First-principles data

r2SCAN+rVV10 predicts that the reaction [CH2O]* + HfCl4 → Cl* + [CH2O]HfCl3* at a full inhibitor layer of trimethoxy(propyl)silane (bound by Si(nPr)(OMe)3 → SiC5H13O2* + CH2O* + ½ H2; 2.0 per nm²) on clean (110) surface of molybdenum (slab cell with a surface area of 1.54 nm²) has a Bader charge of the reacting Mo atom at the transition state of 0.41 e, a Bader charge of the reacting O atom at the transition state of -1.16 e, a Bader charge of the reacting Hf atom at the transition state of 2.37 e and a Bader charge of the reacting Cl atom at the transition state of -0.67 e.
r2SCAN+rVV10 predicts that the reaction O-H* + MoF6 → O-MoF5* + HF at a full inhibitor layer of trimethoxy(propyl)silane (bound by Si(nPr)(OMe)3 + H* → SiC5H13O2* + CH4O; 2.8 per nm²), less one molecule per cell, on amorphous SiO2 with 4.1 OH per 100 Å² of surface (slab cell with a surface area of 1.45 nm²) (remark: one patch of a glass that a learned potential made; the slab has a lower form) has a Bader charge of the reacting Mo atom at the transition state of 3.18 e and a Bader charge of the reacting F atom at the transition state of -0.70 e.